Calculated properties

At the PBEsol+U+SOC level, CaMg2Au2 (#139) (lattice parameters set to BaMg2Au2 values) shows a DOS within ~0.2 eV of EF of 0.432 states/eV per atom.

At the DFT (PBEsol) level, Mn2Ge (P63/mmc) (+2.25% biaxial strain in the (0001) plane) shows a DOS within ~0.2 eV of EF of 0.940 states/eV per atom, a spin polarization around the Fermi energy of -14.82 %, a max. atomic spin moment ms of 2.361 μ_B, a magnetocrystalline anisotropy energy E_MCA (positive favors an easy axis) of 0.180 meV per atom, a MAE per unit volume (positive for easy-axis anisotropy) of 2.287 MJ/m³ and a μ_orb of the most magnetic element of 0.033 μ_B.

At the PBEsol+SOC level, HfFe4Zr (F-43m) shows a DOS within ~0.2 eV of EF of 0.744 states/eV per atom, a max. atomic spin moment ms of 1.907 μ_B and a magnitude of the largest atomic orbital magnetic moment of 0.050 μ_B.

According to AM05, Co2IrNi3Ga2 (P-4m2) (+0.75% biaxial strain in the (001) plane) has a DOS within ~0.2 eV of EF of 0.980 states/eV per atom, a spin polarization around the Fermi energy of -54.70 % and a max. atomic spin moment ms of 1.499 μ_B.

According to r2SCAN meta-GGA, Y2PdZn (#123) has a DOS within ~0.2 eV of EF of 0.579 states/eV per atom, a mean magnitude of the group velocity on the Fermi surface of 4.942 10⁵ m/s, a G_Hill of 34.50 GPa, an E_VRH of 90.13 GPa, a C11 of 126.2 GPa and a C12 of 59.65 GPa.

According to DFT-LDA, La2Zn5In3 (P-4m2) (remark: doubtful) has a DOS within ~0.2 eV of EF of 0.348 states/eV per atom.

According to DFT-LDA, La4MoSbSe2 (#10) has a DOS within ~0.2 eV of EF of 0.954 states/eV per atom and a max. atomic spin moment ms of 0.000 μ_B.

According to DFT-LDA, P (R-3m) has a DOS within ~0.2 eV of EF of 0.148 states/eV per atom.

At the DFT-LDA level, ZrAu3 (#59) (-3% biaxial strain parallel to (010)) shows a DOS within ~0.2 eV of EF of 0.490 states/eV per atom.

At the DFT (PBEsol) level, HfTaW2Ge2 (#99) shows a DOS within ~0.2 eV of EF of 0.671 states/eV per atom.

At the rSCAN level, δ-Pd2Al3 (+2% axial strain along [1-100] at fixed cross-section) shows a DOS within ~0.2 eV of EF of 0.220 states/eV per atom.

At the DFT-LDA level, NiPtAl2 (#123) shows a DOS within ~0.2 eV of EF of 0.403 states/eV per atom and a mean magnitude of the group velocity on the Fermi surface of 6.763 10⁵ m/s.

According to r²SCAN+SOC, NbW7 (#123) (at 8 gigapascals) has a DOS within ~0.2 eV of EF of 0.338 states/eV per atom.

According to DFT (PBEsol), Hf2Ti2In (#47) (-1% biaxial strain parallel to (001)) has a DOS within ~0.2 eV of EF of 1.331 states/eV per atom and an average in-plane stress (σxx + σyy)/2 (tensile > 0) of -1.258 GPa.

At the DFT (PBEsol) level, BaHg2P2 (#164) (lattice parameters set to RaHg2P2 values) shows a DOS within ~0.2 eV of EF of 0.064 states/eV per atom.

According to DFT-LDA, Ta2Ru (#164) has a DOS within ~0.2 eV of EF of 0.421 states/eV per atom.

At the OFR2 level, NbV2Ge6 (#21) (-0.75% biaxial strain parallel to (010)) shows a DOS within ~0.2 eV of EF of 0.529 states/eV per atom.

According to DFT (PBEsol), 4H-Ag ([0001] axis strained uniaxially by -1%) has a DOS within ~0.2 eV of EF of 0.271 states/eV per atom and a mean magnitude of the group velocity on the Fermi surface of 13.65 10⁵ m/s.

At the r2SCAN meta-GGA level, AuNi2InSn4 (#164) (+0.5% biaxial strain parallel to (11-20)) shows a DOS within ~0.2 eV of EF of 0.401 states/eV per atom, a strain energy of 0.458 meV per atom and an average in-plane stress (σxx + σyy)/2 (tensile > 0) of 0.706 GPa.

At the r2SCAN meta-GGA level, Ru3Ge4 (#12) shows a DOS within ~0.2 eV of EF of 0.553 states/eV per atom.

At the optB88-vdW level, Sc5BiSe4 (#71) (+1% biaxial strain parallel to (001)) shows a DOS within ~0.2 eV of EF of 0.596 states/eV per atom.

According to revTPSS, MnFeCo2Ni4 (Pmm2) has a DOS within ~0.2 eV of EF of 0.797 states/eV per atom, a spin polarization around the Fermi energy of -38.92 % and a max. atomic spin moment ms of 3.284 μ_B.

At the r²SCAN+rVV10 level, Ba2TaO4 (#139) ([001] axis strained uniaxially by -0.8%) shows a DOS within ~0.2 eV of EF of 0.284 states/eV per atom, a strain energy of 0.510 meV per atom and a uniaxial tensile stress (negative in compression) of -1.558 GPa.

According to SG4, La2AgAuGa4 (#38) has a DOS within ~0.2 eV of EF of 0.360 states/eV per atom.

At the DFT-LDA level, Sc2MnNi (#123) shows a DOS within ~0.2 eV of EF of 0.917 states/eV per atom, a mean magnitude of the group velocity on the Fermi surface of 2.653 10⁵ m/s, a spin polarization around the Fermi energy of -60.25 % and a max. atomic spin moment ms of 1.172 μ_B.

At the DFT-LDA level, NpFe2 (#227) shows a DOS within ~0.2 eV of EF of 2.372 states/eV per atom, a spin polarization around the Fermi energy of -12.17 % and a max. atomic spin moment ms of 0.246 μ_B. As measured, NpFe2 (Fd-3m) has an ordered moment of 1.1 μB (cubic Laves phase (MgCu2 type), for Fe, neutron diffraction or Mössbauer).

At the OFR2 level, AsTe (#225) ([001] axis strained uniaxially by -1%) shows a DOS within ~0.2 eV of EF of 0.495 states/eV per atom, a mean magnitude of the group velocity on the Fermi surface of 15.27 10⁵ m/s, a strain energy of 1.133 meV per atom and a uniaxial tensile stress (negative in compression) of -1.521 GPa.

At the DFT (PBEsol) level, SnC (#166) (lattice parameters set to GeC values) shows a DOS within ~0.2 eV of EF of 0.134 states/eV per atom.

According to DFT-LDA, LaCoZn3 (#221) (at 10 gigapascals) has a DOS within ~0.2 eV of EF of 0.753 states/eV per atom and a max. atomic spin moment ms of 0.000 μ_B.

At the DFT (PBEsol) level, Pt3Sn (#225) shows a DOS within ~0.2 eV of EF of 0.468 states/eV per atom and a mean magnitude of the group velocity on the Fermi surface of 7.485 10⁵ m/s.

At the r²SCAN+rVV10 level, Nb2Ag (#69) shows a DOS within ~0.2 eV of EF of 0.663 states/eV per atom and a mean magnitude of the group velocity on the Fermi surface of 4.623 10⁵ m/s.

At the r2SCAN meta-GGA level, CrB-type NbB (+2.25% biaxial strain parallel to (001)) shows a DOS within ~0.2 eV of EF of 0.251 states/eV per atom, a mean magnitude of the group velocity on the Fermi surface of 5.819 10⁵ m/s, a strain energy of 19.44 meV per atom and an average in-plane stress (σxx + σyy)/2 (tensile > 0) of 11.73 GPa.